Simulation summary

Cu3V2O8 (P21/c, no. 14), Ta dopant on a vanadium site, substituted fraction x = 1/4 by HISS (remark: not the ground state) → calculated largest Eg near the Fermi energy 3.618 eV, calculated energy gap between occupied and unoccupied states 3.618 eV, total spin moment per cell 6 μ_B, largest atomic spin magnetic moment 0.801 μ_B; vs experiment: Cu3V2O8 (phase not stated): band gap 2.0 eV (n-type, approximate)